Computed values

* TaMo₆ (space group Fmmm, no. 69), +2% uniaxial strain along [010]: DFT (PBE) (remark: doubtful) E_strain 5.440 meV atom⁻¹
* Zr2CuSe4 (space group Fd-3m), +1% biaxial strain in the (110) plane, other dimensions held: GFN1-xTB (tight binding) DOS near E_F (about ±0.4 eV) 0.871 states/eV per atom, E_strain 2.499 meV atom⁻¹, half-trace of the in-plane stress tensor (compression negative) 1.478 GPa
* MgZn6O7 (space group R3m): SevenNet-0+D3(BJ) (machine-learned potential) (remark: without LO-TO splitting) ω_max(Γ) 597 cm^-1
* cubic CsGeBr3 (space group Pm-3m): rev-vdW-DF2 volume per atom 34.4 Å3/atom